First-principles data

Ti6TeS (space group Amm2), superlattice period 1 + 1 by HSE06 => calculated band gap 0.00 eV
Ag8InSbBi2 (space group P-4m2), superlattice period 1 + 1 by r2SCAN+D3(BJ)-ATM => formation energy 0.10 eV per atom